Simulation summary

r2SCAN+rVV10 gives the band of the bend of OH bonded to Si (mixed with the Si-O stretch of OH bonded to Si; the 3rd highest in wavenumber of 3 such; 2 modes per cell) at the reacting site after the step O-H* + Si(nPr)(OMe)3 → O-Si(OMe)3* + C3H8 on α-cristobalite SiO$_{2}$(101) with a single-silanol density of 4.9 nm⁻² (computational cell 1.6 nm² in area) (remark: not checked against measurements; the product may have lower forms) an out-of-plane IR intensity per cell of 150 km/mol.
PBEsol predicts that the band of the In-O stretch of O bonded to Al, Ga and In (mixed with the bend of OH bonded to Al and In; one mode per cell) at the reacting site before the step O-H* + O-AlMe2* → (O)2AlMe* + CH4 (earlier: AlMe3 monomer binds at O-H and loses Me as CH4) on amorphous InGaZnO$_{4}$ slab bearing 6.9 OH per square nanometer of surface (computational cell 1.2 nm² in area) (remark: not checked against measurements; one small patch, and a learned potential made the glass; less sure, as it couples to atoms that were held) has an out-of-plane IR intensity per cell of 0.0 km/mol.
PBEsol gives the band of the antisymmetric C-H stretch of CH3 bonded to N (the highest in wavenumber of 3 such; 5 modes per cell) at the reacting site after the step N-H* + Hf(NMe2)4 → N-Hf(NMe2)3* + HNMe2 on β-Si3N4(10-10) with 4.5 NH2 and 4.5 NH per nm² (1.3 nm² cell) (remark: not checked against measurements; the product may have lower forms) an out-of-plane IR intensity per cell of 17 km/mol.
PBEsol gives the band of the bend of SiH bonded to three Si (4 modes per cell) beside the reacting site before the step AsH3(g) → AsH2* + H* (at two bonded surface atoms (bare Si and bare Si)) on (110)-oriented silicon with hydrogen surface termination outside the reaction site (computational cell 1.3 nm² in area) (remark: not checked against measurements) an out-of-plane IR intensity per cell of 1.7 km/mol.